EAM (force field) predicts that a (112̄0)-oriented surface of FeCo₆Pd (space group P3m1, trigonal) (3.8 Å film) has a surface formation energy of 2.1 J/m2. PET-OMAD-S (machine-learned potential) gives a (100)-oriented surface of Pd₄AuSn (space group C2/m, monoclinic) (8.4 Å film) a surface formation energy of 1.6 J/m2. MACE-MPA-0 (machine-learned potential) predicts that a (110)-oriented surface of La₄Sc (space group I4/mmm, tetragonal) (5.1 Å film) has a surface formation energy of 0.7 J/m2. DFT (LDA) gives a (100)-oriented surface of BaCdAsF (space group P4/nmm, tetragonal) (10.9 Å film) (remark: doubtful: it includes the strain energy of another functional's geometry) a surface formation energy of 0.8 J/m2. PET-OMAD-S (machine-learned potential) gives the (100) surface of TlInF3 (space group I4/mmm) (4.3 Å film) a surface formation energy of 0.2 J/m2. optB88-vdW gives the (010) surface of La3In2Ga2 (space group C2/m) (6.2 Å film) (remark: doubtful: it includes the strain energy of another functional's geometry) a surface formation energy of 1.0 J/m2. PET-MAD-S 1.6 (machine-learned potential) predicts that the (100) surface of Cs3Rb2I5 (space group C2/m) (7.6 Å film) has a surface formation energy of 0.3 J/m2. rev-vdW-DF2 gives the (11-20) surface of LiBeAs (space group P63mc) (3.8 Å film) (remark: doubtful: it includes the strain energy of another functional's geometry) a surface formation energy of 0.9 J/m2.